First-principles data

Within r²SCAN, Sc5Ru4Cd [P4/mmm] is found to have a 3d orbital population per Sc atom (occupied states) of 1.8, a normalized first moment of the occupied Sc 3d projected density of states about EF of -1.83 eV, a 4d orbital population per Ru atom (occupied states) of 7.6, a normalized first moment of the occupied Ru 4d projected density of states about EF of -1.80 eV, a 4d orbital population per Cd atom (occupied states) of 9.9 and a normalized first moment of the occupied Cd 4d projected density of states about EF of -9.08 eV.
Within r2SCAN+rVV10, RbNaMg2P2 [P4mm] is found to have a 4p orbital population per Rb atom (occupied states) of 6.0, a centre of gravity of the occupied Rb 4p states with respect to the top of the valence band of -11.27 eV, a 3p orbital population per P atom (occupied states) of 4.9 and a centre of gravity of the occupied P 3p states with respect to the top of the valence band of -1.36 eV.
NbTa12O33 [C2] was studied in r²SCAN, where its 5d orbital population per Ta atom (occupied states) equals 2.3, its normalized first moment of the occupied Ta 5d projected density of states about EF equals -3.79 eV, its 4d orbital population per Nb atom (occupied states) equals 2.6, its normalized first moment of the occupied Nb 4d projected density of states about EF equals -3.40 eV, its 2p orbital population per O atom (occupied states) equals 4.9 and its normalized first moment of the occupied O 2p projected density of states about EF equals -2.49 eV.
C13H9BF2N2S [Cc] was studied in r2SCAN+rVV10, where its 2p orbital population per N atom (occupied states) equals 3.5, its centre of gravity of the occupied N 2p states with respect to the top of the valence band equals -5.49 eV, its 3p orbital population per S atom (occupied states) equals 3.7, its centre of gravity of the occupied S 3p states with respect to the top of the valence band equals -3.50 eV, its 2p orbital population per F atom (occupied states) equals 5.5 and its centre of gravity of the occupied F 2p states with respect to the top of the valence band equals -4.64 eV.